Simulation summary

Q: What does harmonic transition-state theory on optB88-vdW//rev-vdW-DF2 give for surface SiH3N(CH3)2 splitting into N(CH3)2 and SiH3, all adsorbed, on Ni/Si-terminated NiSi(111) precovered with 1.9 C5H5 (Cp) per nm² (periodic surface cell of 1.54 square nanometres) (remark: the same calculation in rev-vdW-DF2 missed its lab check on clean surfaces' barriers; an adsorbed state may be short-lived; a lower path, on which other bonds change too, may exist; may be too fast, as any rise to the separated fragments isn't counted)?
A: The log10 kf(200 °C) in s⁻¹ is 7.3, the log10 kf(300 °C) in s⁻¹ is 8.1 and the log10 kf(400 °C) in s⁻¹ is 8.7.

Q: What does harmonic transition-state theory on rev-vdW-DF2 give for CHCCHCCF2(ads) → CCCHCCF2(ads) + H(ads) on Al/Cu-terminated θ-CuAl2(101) (remark: this method missed its lab check on barriers; the surface itself rearranges)?
A: The log10 kf(200 °C) in s⁻¹ is 1.5, the log10 kf(300 °C) in s⁻¹ is 3.6, the log10 kf(400 °C) in s⁻¹ is 5.2, the log10 of the backward rate constant in site⁻¹ s⁻¹ at 300 °C and unit coverages is 4.1 and the log10 γ at 300 °C, γ = reaction probability per gas-surface collision is 0.0.

Task: estimate the harmonic transition-state theory on optB88-vdW//rev-vdW-DF2 result for Rh(acac)(CO)(a) → Rh(acac)(a) + CO(a) at Rh(100) (acac: acetylacetonate) (remark: the same calculation in rev-vdW-DF2 missed its lab check on barriers).
Answer: log10 kf(200 °C) in s⁻¹ 8.0, log10 kf(300 °C) in s⁻¹ 8.8, log10 kf(400 °C) in s⁻¹ 9.5 and log10 of the backward rate constant in site⁻¹ s⁻¹ at 300 °C and unit coverages 9.9

Q: What does harmonic transition-state theory on rev-vdW-DF2 give for the reaction Ru(dmpd)2* → Ru(dmpd)* + dmpd* on Ru(10-15) precovered with 5.9 NH per nm² (1.69 nm² cell, dmpd: 2,4-dimethylpentadienyl) (remark: this method missed its lab check on clean surfaces' barriers; the layer rearranges into a higher form than its reference, and a lower one may exist; the search may have missed a lower arrangement of the layer; may be too fast, as any rise to the separated fragments isn't counted; DFT didn't follow the whole path)?
A: The log10 kf(200 °C) in s⁻¹ is 11.2, the log10 kf(300 °C) in s⁻¹ is 11.7, the log10 kf(400 °C) in s⁻¹ is 12.0 and the log10 of the reactive uptake coefficient at 300 °C, excluding site blocking by the layer is 0.0.

Task: estimate the harmonic transition-state theory on RPBE//rev-vdW-DF2 result for the reaction Ir(cod)(Cp)* → Ir(cyclo[CCHCHCHCH])(cod)* + H* on Ir(111) precovered with 1.2 (Cp) per nm² (1.61 nm² cell, cod: 1,5-cyclooctadiene) (remark: may be too fast, as any rise to the separated fragments isn't counted; the reactant is unbound in this method, so this means little).
Answer: log10 kf(200 °C) in s⁻¹ 8.4, log10 kf(300 °C) in s⁻¹ 9.1 and log10 kf(400 °C) in s⁻¹ 9.6

Task: estimate the harmonic transition-state theory on optB88-vdW//rev-vdW-DF2 result for the elementary step HCO* + * → CO* + H* on Mo5Si3(110) with Si termination (remark: the same calculation in rev-vdW-DF2 missed its lab check on barriers).
Answer: log10 kf(200 °C) in s⁻¹ 5.7, log10 kf(300 °C) in s⁻¹ 7.1, log10 kf(400 °C) in s⁻¹ 8.0 and log10 of the backward rate constant in site⁻¹ s⁻¹ at 300 °C and unit coverages -0.3

Task: estimate the harmonic transition-state theory on optB88-vdW//rev-vdW-DF2 result for the reaction Ni(CH3NC(CH3)NCH2)(Me-amd)* → Ni(Me-amd)* + CH3NC(CH3)NCH2* on Al-terminated NiAl(100) (Me-amd: N,N'-dimethylacetamidinate) (remark: the same calculation in rev-vdW-DF2 missed its lab check on barriers; an earlier saddle may be higher).
Answer: log10 kf(200 °C) in s⁻¹ 2.6, log10 kf(300 °C) in s⁻¹ 4.2, log10 kf(400 °C) in s⁻¹ 5.4 and log10 of the backward rate constant in site⁻¹ s⁻¹ at 300 °C and unit coverages -0.2

Q: What does harmonic transition-state theory on optB88-vdW//rev-vdW-DF2 give for *CHOH → *HCO + *H on the Hf/N-terminated HfN(100) facet (remark: the same calculation in rev-vdW-DF2 missed its lab check on barriers)?
A: The log10 kf(200 °C) in s⁻¹ is 6.6, the log10 kf(300 °C) in s⁻¹ is 7.6, the log10 kf(400 °C) in s⁻¹ is 8.3 and the log10 of the backward rate constant in site⁻¹ s⁻¹ at 300 °C and unit coverages is -6.1.

Task: estimate the harmonic transition-state theory on optB88-vdW//rev-vdW-DF2 result for *CH2CNCCH2 → *CH2CNCCH + *H on the Co/Si-terminated CoSi2(110) facet (remark: the same calculation in rev-vdW-DF2 missed its lab check on barriers).
Answer: log10 kf(200 °C) in s⁻¹ 3.6, log10 kf(300 °C) in s⁻¹ 5.2, log10 kf(400 °C) in s⁻¹ 6.4 and log10 of the backward rate constant in site⁻¹ s⁻¹ at 300 °C and unit coverages 9.5

Q: What does harmonic transition-state theory on optB88-vdW//rev-vdW-DF2 give for the reaction cyclo[CH2CH2CH2CH2CH2CH2CHCH]* → cyclo[CH2CH2CH2CHCH2CH2CHCH]* + H* on Pt(111) (remark: the same calculation in rev-vdW-DF2 missed its lab check on barriers)?
A: The log10 kf(200 °C) in s⁻¹ is 2.7, the log10 kf(300 °C) in s⁻¹ is 4.4, the log10 kf(400 °C) in s⁻¹ is 5.6, the log10 of the backward rate constant in site⁻¹ s⁻¹ at 300 °C and unit coverages is 4.8 and the log10 γ at 300 °C, γ = reaction probability per gas-surface collision is 0.0.

Task: estimate the harmonic transition-state theory on r2SCAN+rVV10//rev-vdW-DF2 result for CH3CH(CH3)OH(ads) → CH3CH(CH2)OH(ads) + H(ads) on acetylacetonate-covered Mo(110) (2.3 ligands/nm²) (1.75 nm² cell, acac: acetylacetonate) (remark: the same calculation in rev-vdW-DF2 missed its lab check on clean surfaces' barriers; the layer has a lower arrangement that the search missed; may be too fast, as any rise to the separated fragments isn't counted).
Answer: log10 kf(200 °C) in s⁻¹ 6.0, log10 kf(300 °C) in s⁻¹ 7.2 and log10 kf(400 °C) in s⁻¹ 8.0

Task: estimate the harmonic transition-state theory on optB88-vdW//rev-vdW-DF2 result for the reaction SiIN(C(CH3)(NCH3))(CH3)* → SiN(C(CH3)(NCH3))(CH3)* + I* on Sc/Si-terminated ScSi(010) (axes c < a < b) (remark: the same calculation in rev-vdW-DF2 missed its lab check on barriers).
Answer: log10 kf(200 °C) in s⁻¹ 12.4, log10 kf(300 °C) in s⁻¹ 12.4, log10 kf(400 °C) in s⁻¹ 12.4 and log10 of the backward rate constant in site⁻¹ s⁻¹ at 300 °C and unit coverages 0.8